Calculated properties

CoIr (space group P4/mmm, #123); DFT-LDA (remark: doubtful: the cell and its end members may not have kept one structure); mixing energy relative to Ir and Co in the Fm3̄m structure: 0.907 meV per atom